DFT results

Crystal & System & Method & Remark & Initial-state contribution to the S 2p core-level shift relative to substitutional S on the Si site in charge state 0 [eV] \\
\hline
diamond cubic Si & Ga–S defect pair (Ga$_\text{Si}$–S$_\text{Si}$), charge +1, atom: S with 3 Si at 2.36 Å and 1 Ga at 2.64 Å, part of the defect & r²SCAN ΔSCF & such values missed their lab check, which had only other elements; one k-point can split like atoms by about 0.3 eV & 0.64 \\